DFT-PBEsol gives a-Al3V (quenched from the melt, started from a ferromagnetic spin configuration) (remark: a learned potential made the glass) an estimated proportion of the projected density of states (PDOS) at EF due to Al of 14 % and an estimated proportion of the projected density of states (PDOS) at EF due to V of 86 %.